Calculated properties

## slab model of the monoclinic ZrO2 (-111) surface (P21/c, free-standing, 5 cation layers), 2 O per face in a 44 Å² surface unit cell, each replaced with 2 F
PBEsol on r2SCAN+rVV10 geometries results
remark: not checked against measurements
surface energy (mean of both faces, relative to the crystal and free HF and H2O at 0 K): -0.25 J/m²
energy relative to the bulk monoclinic (P21/c) phase and free HF and H2O at 0 K: -70.4 meV per cation
energy change from the bare film (per O replaced by 2 F, taking up HF and giving off H2O, negative if favorable): -1.850 eV
magnitude of the difference between its faces' vacuum levels: 0.72 eV